First-principles data

According to r2SCAN ΔSCF on r2SCAN+rVV10 geometries, a surface O atom (bonded to Hf, and to Ga of the adsorbate; accepting an H bond from O; level with the adsorbate-free surface's top heavy atom) beside the adsorbed product of the step O-H* + Ga(NMe2)3 → O-Ga(NMe2)2* + HNMe2 on hydroxylated monoclinic HfO2(-111), with 2.3 terminal OH and 2.3 bridging OH per nm² (coverage 0.76 per nm²) (remark: its lab check passed, but had no case like this; the product may have lower forms) has an O 1s BE (vs. E_vac of the adsorbate-free surface, one-point calibration to experiment) of 534.70 eV, an EB(O 1s) − EB(substrate O 1s) of -0.50 eV, an initial-state O 1s chemical shift referenced to the substrate signal of -0.62 eV and a relaxation contribution to the O 1s chemical shift with respect to the substrate peak of 0.12 eV.